CoRe2O8·4H2O [P-1, No. 2] | r2SCAN+U+rVV10 | hole mass m_h at 15° off the b-axis 48 m_0
RhPd2Cu [P4/mmm, No. 123] | r2SCAN | average QTAIM atomic volume of Rh 14.5 Å3 | average QTAIM atomic volume of Pd 15.0 Å3 | average QTAIM atomic volume of Cu 11.1 Å3
K2U2O7 [Imma, No. 74] | r2SCAN | mean Bader effective charge Q_B of K 0.88 e | mean Bader effective charge Q_B of U 3.02 e | mean Bader effective charge Q_B of O -1.11 e
Rb2BiInTe4 [I-42m] | r2SCAN shifted to the HSE06 gap + SOC | refractive index n (λ → ∞) 3.06 | high-frequency dielectric constant ε_∞ 9.37 | refractive index at 589 nm 3.47 | Δn (long-wavelength limit) 0.603 | Δn(589 nm) 1.271 | direct absorption onset at α = 1 μm⁻¹ 1.35 eV